Calculated properties

* NH<sub>2</sub>-functionalized α-cristobalite SiO<sub>2</sub>(101) (4.9 groups nm⁻²), reaction Ru(tmm)(CO)3 → Ru(tmm)(CO)2* + CO (Ru(tmm)(CO)3 = tricarbonyl(trimethylenemethane)ruthenium), 1.63 nm² cell, gas at 10 Pa: transition-state theory on HSE06-D3(BJ)//r2SCAN+rVV10 (remark: r2SCAN+rVV10 missed its lab check on sticking probabilities; a lower path may exist; the slab has a lower form; the surface is metastable, as it has a lower form) activation energy of the reaction from the adsorbed state, from the local Arrhenius slope at 250 °C 1.62 eV, log10 k<sub>fwd</sub> (k<sub>fwd</sub> in s⁻¹, adsorbed reactant) at 250 °C -2.5, base-10 logarithm of the reverse rate coefficient in s⁻¹ at 250 °C 4.9, log10 of the fraction of impinging molecules that react at 250 °C -14.7
* amorphous HfO<sub>2</sub> with 6.7 OH/nm², reaction O-H* + ZrCp(NMe2)3 → O-Zr(C5H5)(NMe2)2* + HNMe2 (ZrCp(NMe2)3 = (cyclopentadienyl)tris(dimethylamido)zirconium) at a full inhibitor layer of butanethiol (bound by BuSH + OH* → C4H9S* + H2O; 3.3 per nm²), 1.19 nm² cell, gas at 10 Pa: transition-state theory on optB88-vdW//r2SCAN+rVV10 (remark: not checked against measurements; a surface atom is drawn up, over an unknown barrier; from a constrained structure, not a true saddle; one patch of a glass that a learned potential made; with estimated vibrations) log10 of the net rate per site in s⁻¹ at 150 °C, ignoring competing reactions -12.7, log10 of the net rate per site in s⁻¹ at 250 °C, ignoring competing reactions -11.3, log10 of the net rate per site in s⁻¹ at 350 °C, ignoring competing reactions -10.3
* bare TiN(100) slab, reaction MoO2(acac)2 → C10H13MoO6* + H* (by C-H scission, with the H going to the surface's N; MoO2(acac)2 = bis(acetylacetonato)dioxomolybdenum), 1.78 nm² cell, gas at 10 Pa: transition-state theory on r2SCAN+rVV10 (remark: this method missed its lab check on sticking probabilities; crowded by its periodic images; the adsorbed molecule has a nearly broken bond; with estimated vibrations) log10 of the forward prefactor in s⁻¹ at 250 °C, with the adsorbed state as the initial state 11.5, log10 k<sub>fwd</sub> (k<sub>fwd</sub> in s⁻¹, adsorbed reactant) at 250 °C 2.3
* bare copper(111), (benzene)(1,3-cyclohexadiene)ruthenium adsorbed on a full inhibitor layer of butanethiol (bound by BuSH → C4H9S* + ½ H2; 6.1 per nm²), 1.48 nm² cell: optB88-vdW//r2SCAN+rVV10 (remark: not checked against measurements) adsorption energy of the intact molecule, negative when bound -0.54 eV
* bare ruthenium(0001), reaction Co(CO)3(NO) → Co(CO)2(NO)* + CO*, 1.01 nm² cell: rev-vdW-DF2//r2SCAN+rVV10 (remark: r2SCAN+rVV10 missed its lab check on barriers; the saddle may be that of another motion) barrier height measured from the adsorbed state 0.17 eV, ΔE<sub>TS</sub> (vs. separated reactants) -3.36 eV
* bare tungsten(110), reaction C6H13F3NSi* → C3H4F3* + C3H9NSi* at a full inhibitor layer of (dimethylamino)dimethyl(3,3,3-trifluoropropyl)silane (bound by SiMe2(C2H4CF3)(NMe2) → SiC6H13NF3* + CH3*; 1.3 per nm²), 1.48 nm² cell: r2SCAN+rVV10 Si–C separation at the saddle point for the bond that breaks 2.47 Å, minimum possible magnitude of the transition state's imaginary frequency 263 cm^-1, ZPE correction to E<sub>a</sub> -0.04 eV
* (0001)-oriented β-Si<sub>3</sub>N<sub>4</sub> surface functionalized with chlorine at 6.0 atoms/nm² and NH at 6.0 groups/nm², bis(ethylcyclopentadienyl)ruthenium adsorbed, 1.50 nm² cell, gas at 10 Pa: transition-state theory on HSE06-D3(BJ)//r2SCAN+rVV10 (remark: not checked against measurements) lg θ<sub>eq</sub> for molecular adsorption at 250 °C, with no reactions considered -7.5
* amorphous MoO3 with 4.1 OH per nm² (a model of molybdenum's native oxide), reaction C2H5O* + H2 → EtOH + H* at a full inhibitor layer of ethanol (bound by EtOH + OH* → C2H5O* + H2O; 3.4 per nm²), 1.46 nm² cell, gas at 10 Pa: transition-state theory on rev-vdW-DF2//r2SCAN+rVV10 (remark: r2SCAN+rVV10 missed its lab check on layers' densities and losses; one patch of a glass that a learned potential made; the loss may only thin the layer) log10 of the net rate per site in s⁻¹ at 150 °C, ignoring competing reactions -15.7, log10 of the net rate per site in s⁻¹ at 250 °C, ignoring competing reactions -12.1, log10 of the net rate per site in s⁻¹ at 350 °C, ignoring competing reactions -9.8, log10 of the net rate per site in s⁻¹ at 450 °C, ignoring competing reactions -8.2
* bare molybdenum(110), reaction Si(OH)(OtBu)3 → Si(OtBu)3* + OH* (Si(OH)(OtBu)3 = tris(tert-butoxy)(hydroxy)silane) at a full inhibitor layer of butanethiol (bound by BuSH → C4H9S* + ½ H2; 5.9 per nm²), less one molecule per cell,, 1.54 nm² cell: rev-vdW-DF2//r2SCAN+rVV10 (remark: not checked against measurements; a structure isn't fully relaxed; a surface atom is drawn up, over an unknown barrier; from a constrained structure, not a true saddle) ΔE<sub>TS</sub> (vs. separated reactants) 7.05 eV, barrier height measured from the adsorbed state 7.74 eV, ΔE<sub>TS</sub>, inhibited minus uninhibited surface, each at its best site 8.63 eV
* amorphous Al2O3 with 7.2 OH per nm², reaction O-H* + MoO2(acac)2 → O-MoO2(acac)* + Hacac (MoO2(acac)2 = bis(acetylacetonato)dioxomolybdenum) at a full inhibitor layer of acetylacetone (enol) (bound by Hacac + OH* → C5H7O2* + H2O; 3.6 per nm²), less one molecule per cell,, 1.11 nm² cell: optB88-vdW//r2SCAN+rVV10 (remark: not checked against measurements; one patch of a glass that a learned potential made; the inhibitors move aside, over an unknown barrier; the slab has a lower form; the top may be a constrained point on the way into the layer) ΔE<sub>TS</sub> (vs. separated reactants) -0.16 eV
* Ge(100)-(2×1), with one H on each dimer atom, reaction Ge-H* + HfCl4 → Ge-Cl* + HfHCl3, 1.28 nm² cell: r2SCAN+rVV10 d<sub>TS</sub>(Ge–Cl) of the bond formed in the reaction 2.43 Å, d<sub>TS</sub>(Hf–H) of the bond formed in the reaction 1.88 Å, Ge–H separation at the saddle point for the bond that breaks 2.07 Å, Hf–Cl separation at the saddle point for the bond that breaks 2.57 Å, minimum possible magnitude of the transition state's imaginary frequency 52 cm^-1, ZPE correction to the transition-state energy, relative to the separated reactants -0.01 eV
* H-passivated Si(100)-2×1 with each dimer atom bonded to one H, bis(tert-butylimido)bis(dimethylamido)molybdenum adsorbed, 2.36 nm² cell: transition-state theory on optB88-vdW//r2SCAN+rVV10 (remark: not checked against measurements) log10(k<sub>des</sub>/s⁻¹) for molecular desorption at 150 °C 10.2, log10(k<sub>des</sub>/s⁻¹) for molecular desorption at 250 °C 12.0
* bare C54-TiSi2(001), reaction HfCp(OMe)3 → Hf(OMe)3* + C5H5* (HfCp(OMe)3 = (cyclopentadienyl)trimethoxohafnium), 1.57 nm² cell, gas at 10 Pa: transition-state theory on r2SCAN+rVV10 (remark: this method missed its lab check on sticking probabilities; a higher saddle may lie on the way; the saddle may be that of another motion; the slab has a lower form; with estimated vibrations) log10 of the forward prefactor in s⁻¹ at 250 °C, with the adsorbed state as the initial state 14.8, log10 k<sub>fwd</sub> (k<sub>fwd</sub> in s⁻¹, adsorbed reactant) at 250 °C 8.2
* clean c-TaN(100), distorted, reaction BuSH → SBu* + H* (by S-H scission, with the H going to the surface's N; BuSH = butanethiol), 1.54 nm² cell: RPBE//r2SCAN+rVV10 (remark: not checked against measurements; a structure isn't fully relaxed; its electronic state is in doubt; the ideal slab's distortion is peculiar to this cell) reaction energy from the separated reactants to the adsorbed products 0.02 eV